DFT results

Q: What does r²SCAN give for ZnIn4Se5 (P-3m1)?
A: The shear modulus is 12 GPa and the Young's modulus (Y) is 30 GPa.

Task: estimate the r²SCAN result for SrAl2C2 (P-3m1).
Answer: shear modulus 108 GPa and Young's modulus (Y) 250 GPa